## LiRhF6 (R-3)
r²SCAN results
near-Fermi-level density of states (DOS, window half-width ≈ 0.4 eV): 0.437 states/eV per atom
spin polarization ratio near the Fermi energy: -99.46 %
largest on-site spin moment: 1.204 Bohr magnetons

## MgLaZn (P31m)
r²SCAN results
near-Fermi-level density of states (DOS, window half-width ≈ 0.4 eV): 0.812 states/eV per atom

## Sc$_2$AuAl$_3$ (R$\bar{3}$m), Au-site Ag (Ag$_{Au}$), substituted fraction x = 1/8
r²SCAN+SOC results
near-Fermi-level density of states (DOS, window half-width ≈ 0.4 eV): 0.650 states/eV per atom

## YNi$_4$Zn$_8$ (C2/m), neutral Zn-on-Ni antisite (Zn$_{Ni}$), supercell of 26 atoms
HSE06 results
near-Fermi-level density of states (DOS, window half-width ≈ 0.4 eV): 0.353 states/eV per atom

## Y$_3$Pd$_{12}$In (P4/mmm), neutral vacancy on the Y sublattice (V$_{Y}$) (site 1 of 2), supercell of 32 atoms
BEEF-vdW results
near-Fermi-level density of states (DOS, window half-width ≈ 0.4 eV): 0.711 states/eV per atom

## Sr$_3$Ca$_2$Sb$_3$ (P6$_3$/mcm), Ca-site Ba (Ba$_{Ca}$), substituted fraction x = 1/8
sX-LDA results
near-Fermi-level density of states (DOS, window half-width ≈ 0.4 eV): 0.300 states/eV per atom

## CaCu$_4$Si$_3$ (P4/mmm), Si-site Sb (Sb$_{Si}$) (5-fold site), substituted fraction x = 1/12
HSE12 results
near-Fermi-level density of states (DOS, window half-width ≈ 0.4 eV): 0.248 states/eV per atom

## RuCu8Al3 (P3m1)
rMS-RPBEl results
near-Fermi-level density of states (DOS, window half-width ≈ 0.4 eV): 0.361 states/eV per atom

## Co$_2$N (Pbcn), neutral vacancy on the Co sublattice (V$_{Co}$), supercell of 24 atoms
v2-sregTM results
near-Fermi-level density of states (DOS, window half-width ≈ 0.4 eV): 0.904 states/eV per atom

## TaPd (P4/nmm)
r²SCAN+SOC results
near-Fermi-level density of states (DOS, window half-width ≈ 0.4 eV): 0.561 states/eV per atom

## NbWMo$_2$Si$_8$ (I4/mmm)
MS2 results
near-Fermi-level density of states (DOS, window half-width ≈ 0.4 eV): 0.226 states/eV per atom

## Ba$_3$Ti$_2$InO$_9$ (P$\bar{3}$m1)
PBEsol results
near-Fermi-level density of states (DOS, window half-width ≈ 0.4 eV): 0.595 states/eV per atom
spin polarization ratio near the Fermi energy: -19.43 %
largest on-site spin moment: 0.139 Bohr magnetons

## Sc$_2$Ga$_2$Al (P4/mbm)
MS-B86bl results
near-Fermi-level density of states (DOS, window half-width ≈ 0.4 eV): 0.474 states/eV per atom

## TaPt$_{12}$Al$_3$ (P4/mmm), neutral vacancy on the Al sublattice (V$_{Al}$) (site 2 of 2), supercell of 32 atoms
r²SCAN results
near-Fermi-level density of states (DOS, window half-width ≈ 0.4 eV): 0.540 states/eV per atom

## TiAl2 (Pmmn), neutral H interstitial, 24-atom cell
PBEsol results
near-Fermi-level density of states (DOS, window half-width ≈ 0.4 eV): 0.683 states/eV per atom

## ordered PtS$_{0.75}$Te$_{1.25}$ (P3m1), Te-site Br (Br$_{Te}$) (site 2 of 5), substituted fraction x = 1/20
HSE03 results
near-Fermi-level density of states (DOS, window half-width ≈ 0.4 eV): 0.271 states/eV per atom

## Zr$_4$AlC$_2$Sb (P$\bar{6}$m2)
LDA results
near-Fermi-level density of states (DOS, window half-width ≈ 0.4 eV): 0.424 states/eV per atom

## TiNiSi-type YPdAl, neutral N interstitial (N$_{i}$), supercell of 24 atoms
HSE06 results
near-Fermi-level density of states (DOS, window half-width ≈ 0.4 eV): 0.360 states/eV per atom

## Y$_4$AgSeS$_2$ (P2/m), S-site Cl (Cl$_{S}$) (site 2 of 2), substituted fraction x = 1/8
r²SCAN+SOC results
near-Fermi-level density of states (DOS, window half-width ≈ 0.4 eV): 0.515 states/eV per atom

## Ba$_2$AuCu (Pmc2$_1$)
optPBE-vdW results
near-Fermi-level density of states (DOS, window half-width ≈ 0.4 eV): 0.676 states/eV per atom

## WMo$_5$N$_3$ (P3m1), neutral vacancy on the W sublattice (V$_{W}$), supercell of 36 atoms
HISS results
near-Fermi-level density of states (DOS, window half-width ≈ 0.4 eV): 0.384 states/eV per atom

## LaYBi2 (R-3m), neutral Li interstitial, 28-atom cell
r²SCAN+SOC results
near-Fermi-level density of states (DOS, window half-width ≈ 0.4 eV): 0.205 states/eV per atom

## A15 V$_3$Ir (Pm$\bar{3}$n), vanadium-site Pb (Pb$_{V}$), substituted fraction x = 1/24
r²SCAN results
near-Fermi-level density of states (DOS, window half-width ≈ 0.4 eV): 0.739 states/eV per atom

## Ca$_3$Ta$_3$WN$_7$Cl (Cm), short dopant–dopant distance
HSE06 results
near-Fermi-level density of states (DOS, window half-width ≈ 0.4 eV): 0.287 states/eV per atom

## Zr$_6$PdSn$_2$ (P31m), neutral vacancy on the Sn sublattice (V$_{Sn}$), supercell of 27 atoms
r²SCAN-L results
near-Fermi-level density of states (DOS, window half-width ≈ 0.4 eV): 1.066 states/eV per atom

## MnCo$_2$Ga$_4$ (P4/mmm), neutral vacancy on the Mn sublattice (V$_{Mn}$), supercell of 28 atoms
r²SCAN+rVV10 results
remark: doubtful
near-Fermi-level density of states (DOS, window half-width ≈ 0.4 eV): 0.488 states/eV per atom
largest on-site spin moment: 3.326 Bohr magnetons

## MoIr$_2$Al$_8$ (Immm), neutral Al-on-Ir antisite (Al$_{Ir}$), supercell of 44 atoms
HSE06 results
near-Fermi-level density of states (DOS, window half-width ≈ 0.4 eV): 0.237 states/eV per atom

## CaIr$_4$Si$_2$ (P4$_2$/mnm), neutral vacancy on the Ir sublattice (V$_{Ir}$), supercell of 28 atoms
HSE12 results
near-Fermi-level density of states (DOS, window half-width ≈ 0.4 eV): 0.319 states/eV per atom

## TaVFe$_4$ (F$\bar{4}$3m)
rMS-RPBEl results
remark: doubtful
near-Fermi-level density of states (DOS, window half-width ≈ 0.4 eV): 0.969 states/eV per atom
spin polarization ratio near the Fermi energy: -16.48 %
largest on-site spin moment: 1.662 Bohr magnetons

## Nb$_{14}$ZnSn (P4/mmm), neutral vacancy on the Nb sublattice (V$_{Nb}$) (site 3 of 5), supercell of 32 atoms
r²SCAN+D3(BJ)-ATM results
near-Fermi-level density of states (DOS, window half-width ≈ 0.4 eV): 0.883 states/eV per atom

## Sn2GeSi4C3 (Cm)
PBEsol results
near-Fermi-level density of states (DOS, window half-width ≈ 0.4 eV): 0.186 states/eV per atom

## Fr$_2$KCdF$_6$ (I4/m), F-site O (O$_{F}$) (site 1 of 2), substituted fraction x = 1/18
PBEsol results
remark: doubtful: the average over energy may be far from the value at the Fermi level itself, and can even change the other way
near-Fermi-level density of states (DOS, window half-width ≈ 0.4 eV): 0.666 states/eV per atom